{"formula": "PbMnInBr5", "sg": "C2/c", "xc": "r2SCAN with spin–orbit coupling", "orbital contribution to the Mn magnetic moment with spins oriented along [1 0 0.12] [Bohr magnetons]": 0.015, "orbital magnetic moment of manganese with spins along the b axis [Bohr magnetons]": 0.014}
{"formula": "CoRu₂Al₃", "sg": "P4/mmm", "xc": "r2SCAN with spin–orbit coupling", "μ_orb of Co (spins ∥ a) [Bohr magnetons]": 0.033, "Co orbital magnetic moment (spin quantization axis along c) [Bohr magnetons]": 0.037}
{"formula": "Co₆NiPt₁₂", "sg": "R3̄", "xc": "r2SCAN with spin–orbit coupling", "Co orbital magnetic moment (spin quantization axis along c) [Bohr magnetons]": 0.048, "Ni orbital magnetic moment (spin quantization axis along c) [Bohr magnetons]": 0.027, "μ_orb of Co (spins ∥ a) [Bohr magnetons]": 0.066}
{"formula": "FePt5Cu4", "sg": "P4/mmm", "xc": "r2SCAN with spin–orbit coupling", "Fe orbital magnetic moment (spin quantization axis along c) [Bohr magnetons]": 0.053, "μ_orb of Fe (spins ∥ a) [Bohr magnetons]": 0.057}
{"formula": "CrCo2Ir", "sg": "Cmcm", "xc": "r2SCAN with spin–orbit coupling", "Cr orbital magnetic moment (spin quantization axis along c) [Bohr magnetons]": 0.009, "Ir orbital magnetic moment (spin quantization axis along c) [Bohr magnetons]": 0.108, "μ_orb of Ir (spins ∥ a) [Bohr magnetons]": 0.123}
{"formula": "CaLaCo₄Si₂", "sg": "P6̄m2", "xc": "r2SCAN with spin–orbit coupling", "La orbital magnetic moment (spin quantization axis along c) [Bohr magnetons]": 0.006, "Si orbital magnetic moment (spin quantization axis along c) [Bohr magnetons]": 0.002, "μ_orb of La (spins ∥ a) [Bohr magnetons]": -0.012, "μ_orb of Si (spins ∥ a) [Bohr magnetons]": 0.000}
{"formula": "MnNi₉Sn₂", "sg": "P4/mmm", "xc": "r2SCAN with spin–orbit coupling", "Mn orbital magnetic moment (spin quantization axis along c) [Bohr magnetons]": 0.014, "μ_orb of Mn (spins ∥ a) [Bohr magnetons]": 0.016}
{"formula": "Y₂WCrC₃", "sg": "Cm", "xc": "r2SCAN with spin–orbit coupling", "orbital contribution to the Cr magnetic moment with spins oriented along [1 0 0.57] [Bohr magnetons]": 0.006, "orbital contribution to the Cr magnetic moment with spins oriented along [−0.01 0 1] [Bohr magnetons]": 0.019}
{"formula": "LaFe₄B", "sg": "P6/mmm", "xc": "r2SCAN with spin–orbit coupling", "B orbital magnetic moment (spin quantization axis along c) [Bohr magnetons]": -0.002, "μ_orb of B (spins ∥ a) [Bohr magnetons]": -0.002}
{"formula": "Hf₃Fe₈Sn", "sg": "R3m", "xc": "r2SCAN with spin–orbit coupling", "μ_orb of Sn (spins ∥ a) [Bohr magnetons]": 0.008}
{"formula": "Ti₄FeCo", "sg": "P4/mmm", "xc": "r2SCAN with spin–orbit coupling", "Fe orbital magnetic moment (spin quantization axis along c) [Bohr magnetons]": 0.023, "μ_orb of Fe (spins ∥ a) [Bohr magnetons]": 0.022}
{"formula": "V₃CrNi₁₂", "sg": "P4/mmm", "xc": "r2SCAN with spin–orbit coupling", "Cr orbital magnetic moment (spin quantization axis along c) [Bohr magnetons]": 0.004, "μ_orb of Cr (spins ∥ a) [Bohr magnetons]": 0.002}
{"formula": "Ru₂CrSi", "sg": "P4/mmm", "xc": "r2SCAN with spin–orbit coupling", "μ_orb of Cr (spins ∥ a) [Bohr magnetons]": -0.015}
{"formula": "CrNiPdPt", "sg": "I4̄m2", "xc": "r2SCAN with spin–orbit coupling", "Cr orbital magnetic moment (spin quantization axis along c) [Bohr magnetons]": 0.020, "Cr orbital magnetic moment (spin quantization axis along [1 1̄ 0]) [Bohr magnetons]": 0.031, "Ni orbital magnetic moment (spin quantization axis along [1 1̄ 0]) [Bohr magnetons]": 0.043}
{"formula": "NbMn₄Ni₁₅", "sg": "P4/mmm", "xc": "r2SCAN with spin–orbit coupling", "Nb orbital magnetic moment (spin quantization axis along c) [Bohr magnetons]": 0.001, "μ_orb of Nb (spins ∥ a) [Bohr magnetons]": 0.002}
{"formula": "Fe₂Ni₅Si", "sg": "Pbam", "xc": "r2SCAN with spin–orbit coupling", "Fe orbital magnetic moment (spin quantization axis along c) [Bohr magnetons]": 0.060, "Si orbital magnetic moment (spin quantization axis along c) [Bohr magnetons]": -0.002, "orbital magnetic moment of iron with spins along the b axis [Bohr magnetons]": 0.061, "orbital magnetic moment of silicon with spins along the b axis [Bohr magnetons]": -0.002}